First-principles data

We ran r²SCAN on CsRbH₂Br₂Cl₂ (C2) and found that its theoretical bandgap energy is 5.13 eV.